Computed values

* PaNp2S6 [Immm]: r2SCAN ΔEf -1.95 eV/atom
* Y3PdAg2In3 [P-62m]: r2SCAN ΔEf -0.64 eV/atom